Computed values

crystal	symmetry	theory	threshold energy for direct absorption of 1 per micrometer [eV]	calculated energy difference ΔE (absorption onset minus band gap) [eV]	threshold energy for direct absorption of 10 per micrometer [eV]	direct contribution to the absorption coefficient at 589 nm [per μm]	photovoltaic efficiency limit of a 0.5 μm film from direct optical transitions [%]
Cs2NbSCl5	No. 107	r2SCAN+rVV10 shifted to the HSE06 gap	3.58	0.58	3.72	0.00	1.4
RbAsO2	No. 57	r2SCAN shifted to the HSE06 gap	5.34	0.16	5.42	0.00	0.0
Mg(VO)2(PO4)2	No. 12	r2SCAN+U shifted to the HSE06 gap	3.91	0.08	5.65	0.00	0.1
TlPb2LaBr8	No. 10	r2SCAN shifted to the HSE06 gap + SOC	3.24	0.36	3.72	0.00	2.2
C11H16N2O2S	No. 2	r2SCAN+rVV10 shifted to the HSE06 gap	4.36	0.08	4.49	0.00	0.0
N2H4·H2O	No. 152	r2SCAN+rVV10 shifted to the HSE06 gap	6.85	0.45	7.54	0.00	0.0
Ra(IO3)2	C2/c	r2SCAN shifted to the HSE06 gap	5.18	0.09	5.26	0.00	0.0
SbOF3	No. 74	r2SCAN+rVV10 shifted to the HSE06 gap	4.75	0.66	5.83	0.00	0.0
SrZrSi3O9	No. 188	r2SCAN shifted to the HSE06 gap	6.77	0.25	7.09	0.00	0.0
LaBiO2Br2	No. 99	r2SCAN shifted to the HSE06 gap + SOC	2.99	0.38	3.50	0.00	4.0
RbCaCoCl5	No. 15	r2SCAN+U+rVV10 shifted to the HSE06 gap	4.82	0.05	5.53	0.00	0.0
scheelite-type LuVO4	-	r2SCAN shifted to the HSE06 gap	4.40	0.22	4.73	0.00	0.0
LiNb3O8	No. 15	r2SCAN shifted to the HSE06 gap	4.65	0.28	4.84	0.00	0.0
AgNO2	No. 44	r2SCAN+rVV10 shifted to the HSE06 gap	3.15	0.48	3.30	0.00	2.6
C11H10N2O5	No. 2	r2SCAN+rVV10 shifted to the HSE06 gap	3.63	0.07	4.24	0.00	0.7
α-PbO2-type SnO2	-	r2SCAN shifted to the HSE06 gap	3.28	0.14	5.01	0.00	2.3
LiCa3Si2N5	C2/c	r2SCAN shifted to the HSE06 gap	3.89	0.23	4.33	0.00	0.3
C12H11N2O8V	P21/m	r2SCAN+rVV10 shifted to the HSE06 gap	4.08	0.88	4.43	0.00	0.1
Ca(OH)Cl	No. 186	r2SCAN shifted to the HSE06 gap	6.91	0.02	7.77	0.00	0.0
RbCaSbCl6	No. 149	r2SCAN+rVV10 shifted to the HSE06 gap	4.36	0.00	4.47	0.00	0.0
C10H11ClO4S	No. 4	r2SCAN+rVV10 shifted to the HSE06 gap	5.05	0.01	5.07	0.00	0.0
AgCO2	No. 14	r2SCAN shifted to the HSE06 gap	4.09	0.07	4.46	0.00	0.0
C16H13BN2	No. 4	r2SCAN+rVV10 shifted to the HSE06 gap	2.92	0.03	3.34	0.00	5.3
LiCaBrCl2	No. 11	r2SCAN+rVV10 shifted to the HSE06 gap	6.59	0.18	6.82	0.00	0.0